Simulation summary

formula & system & functional & remark & per-cell infrared absorption intensity for light polarized normal to the surface [km/mol] \\
\hline
(2×1) reconstruction of clean Si(001) & band of the rock of CH3 bonded to Si (mixed with the wag of SiH2 bonded to C and Ge; the lower in wavenumber of 2 such; one mode per cell) at the reacting site after the step SiH3CH3(g) → SiH2CH3* + H* (at neighbouring atoms of two dimers in one row (bare Si and bare Ge)), supercell cross-section 2.4 nm² & r2SCAN+rVV10 & not checked against measurements; this method's intensities are noisy on Si and Ge, and weak ones by twofold or more; the product may have lower forms & 110 \\
amorphous SiO$_{2}$ slab bearing 4.1 OH per square nanometer of surface & band of the torsion of OH bonded to Si (one mode per cell) at the reacting site after the step O-H* + SiH3(NiPr2) → O-SiH3* + HNiPr2, supercell cross-section 1.5 nm² & PBEsol & not checked against measurements; one small patch, and a learned potential made the glass; the product may have lower forms; less sure, as it couples to atoms that were held & 4.0 \\